HfNiGe in Pnma, (010) surface plane, slab thickness = 3.8 Å by r²SCAN+rVV10 → surface energy 2.25 J/m2
CsKC2 in Pnma by r²SCAN → formation energy 0.08 eV/atom
CaMg5Ga2 in Immm, Si substituting for Ga, 1 in 6 by MS-B86bl (remark: doubtful: it includes the strain energy of another functional's geometry) → substitution energy 0.14 eV
Hf2S3Te in C2/m, two-dimensional structure, 3L by rev-vdW-DF2 (remark: doubtful) → ionization potential 5.31 eV
Mg2RhSi in P6_3/mmc by GGA-PBEsol → volume 16.5 Å³/atom
Th7Te12 in P-6 by r²SCAN → lattice constant a 12.57 Å, lattice constant c 4.385 Å
La10Ge3As3 in P31m, neutral lanthanum vacancy defect (VLa) (next to 3 As, 3 Ge and 8 La), supercell of 48 atoms by DFT-LDA → density of states within about 0.4 eV of the Fermi level 0.939 states/eV per atom
HfSn2SiO8 in Immm, (010) surface plane, slab thickness = 9.8 Å by HSE03 → calculated smallest direct gap 2.441 eV
Ba4AuAg2 in C2/m, (010) surface, 12.0 Å film by HSE → work function 2.44 eV
Sc6IrAg5 in C2/m, neutral Ag vacancy (site 1 of 3), 36-atom cell, from the pure elements by GGA-PBEsol → formation energy 1.11 eV
rhombohedral lanthanum gallium oxide, gallium-site mercury (HgGa), 1 of 6 replaced by r²SCAN+D3(BJ)-ATM → net spin moment of the cell 1 μB, largest spin moment on one atom 0.225 μB
Pt3TeS4Se, neutral tellurium on the selenium site (TeSe) in a sheet, supercell of 36 atoms by GGA-PBEsol (remark: doubtful) → ionization potential 5.33 eV
Pb2SiGeO6 in Fm-3m by MS2 → formation energy -1.69 eV/atom
Zr6Fe3Al8Ni in C2, two solute atoms near each other by r²SCAN (remark: not the ground state) → density of states within about 0.4 eV of the Fermi level 0.758 states/eV per atom, spin polarisation near the Fermi level -2.99 %, net spin moment of the cell 7.624 μB, largest spin moment on one atom 2.572 μB
Sr6In2NF in Fm-3m, Ga substituting for In, 1 in 8 by GGA-PBEsol → substitution energy 0.41 eV
Sn5Ge8C in Cm, tin-site silicon (SiSn) (site 5 of 5), 1 of 15 replaced by PET-OMAD-S (machine-learned potential) → substitution energy -0.20 eV
PbSn2Te3 in Immm, (010) surface plane, slab thickness = 12.7 Å by r²SCAN → surface energy 0.17 J/m2
LaYAu4 in P4/mmm, (101) surface, 10.4 Å film by HSE → density of states within about 0.2 eV of the Fermi level 0.416 states/eV per atom
Sc2RuZn2 in I4/mmm, (101) surface plane, slab thickness = 9.4 Å by r²SCAN+SOC (remark: doubtful: it includes the strain energy of another functional's geometry) → surface energy 1.82 J/m2
Pt2CuGa3 in R-3c, neutral platinum vacancy defect (VPt), supercell of 24 atoms by GGA-PBEsol → density of states within about 0.4 eV of the Fermi level 0.375 states/eV per atom
Y4BiTe3 in I4/mmm, (100) surface plane, slab thickness = 6.1 Å by r²SCAN → calculated band gap 0.00 eV
BaHfAs2 in C2/m by PET-OMat-S (machine-learned potential) → shear modulus (Hill average) 37.51 GPa, Young's modulus (Hill average) 94.34 GPa, Poisson's ratio (Hill average) 0.258, longitudinal speed of sound in a polycrystal 4.003 km/s, transverse speed of sound in a polycrystal 2.287 km/s, elastic Debye temperature 252.3 K
La2CeSn3Bi6 in C2/m by rMS-RPBEl → calculated band gap 0.00 eV
V3Cr2Al2 in R-3m by GGA-PBEsol → lowest optical phonon at the zone centre (negative if imaginary) 170.9 cm⁻¹